Computed values

A Si atom (bonded to 2 H and 2 N, and to 4 Mo of the surface) of intact adsorbed SiH2(NEt2)2 on bare Mo(110) (coverage 0.65 per nm²) was studied in r²SCAN ΔSCF on r²SCAN+rVV10 geometries (remark: not checked against measurements; at best metastable, as a reacted form is lower), where its core-level Si 2p3/2 binding-energy shift (relative to Si bonded to 2 H and 2 N in gaseous SiH2(NEt2)2, after adding the adsorbate-free surface's work function) equals -0.79 eV, its initial-state part of the Si 2p3/2 shift (relative to Si bonded to 2 H and 2 N in gaseous SiH2(NEt2)2, after adding the adsorbate-free surface's work function) equals 2.01 eV and its final-state (screening) part of the Si 2p3/2 shift (relative to Si bonded to 2 H and 2 N in gaseous SiH2(NEt2)2, after adding the adsorbate-free surface's work function) equals -2.80 eV.